crystal, space group, theory, result
monoclinic MgCa5S6, #12, r²SCAN, elastic stiffness C11 120 GPa; elastic stiffness C12 33.1 GPa; elastic stiffness C13 38.1 GPa; elastic stiffness C22 119 GPa; elastic stiffness C23 37.8 GPa; elastic stiffness C33 114 GPa
triclinic C11H20N2O4, #2, r²SCAN+rVV10, 2p-projected electron count per C site in the occupied bands 2.7; occupied C 2p band center relative to the valence band maximum -5.84 eV; 1s-projected electron count per H site in the occupied bands 0.7; occupied H 1s band center relative to the valence band maximum -5.57 eV; 2p-projected electron count per O site in the occupied bands 4.4; occupied O 2p band center relative to the valence band maximum -4.48 eV
tetragonal V2BiEuO8, #119, r²SCAN, electron effective mass 44.00 m₀
monoclinic HfCrLiSe4, #10, r²SCAN, avg. spin mag. moment per Cr (own + induced) 3 μB